AuAl [P21/m], aluminum-site vacancy (V_{Al}), cell with β = 92° / PBEsol + transition-state theory with r2SCAN vibrations (remark: the same calculation in r2SCAN missed its lab check on diffusion in compounds; the path runs obliquely to this direction) / log10 of the defect's own diffusion coefficient in cm²/s at 300 °C (across (100)) -9.5